First-principles data

Q: What does DFT-LDA give for ZrTiNbN3 (zirconium titanium niobium nitride) (space group Imm2, orthorhombic) (uniaxially strained by -1.5% along [100])?
A: The calculated band gap is 0.00 eV.

Task: estimate the DFT-LDA result for Fe3PtNi3 intermetallic (space group R3m, rhombohedral).
Answer: calculated band gap 0.00 eV

Task: estimate the HSE06@PBE result for Pb2GaSbO6 (space group P4/mmm) (+2.25% uniaxial strain along [110], other dimensions held).
Answer: calculated band gap 1.68 eV

Q: What does DFT (PBE) give for Sb3O7F (space group Cmmm, orthorhombic) (-1% (010) biaxial strain)?
A: The calculated band gap is 0.00 eV.

Task: estimate the PBEsol+D3 result for alpha-GaAsO4 (space group P3_121, trigonal).
Answer: calculated band gap 3.05 eV

Q: What does DFT (r2SCAN) give for Sc4In3YN8 (scandium indium yttrium nitride) (space group Pm, monoclinic)?
A: The calculated band gap is 1.37 eV.

Task: estimate the optB88-vdW result for HfSnS2Se2 (space group Pm, monoclinic) (uniaxially strained by +1% along [001]).
Answer: calculated band gap 0.00 eV

Task: estimate the PBE0@PBE result for GeSi2N4 (space group Pm, monoclinic).
Answer: calculated band gap 5.76 eV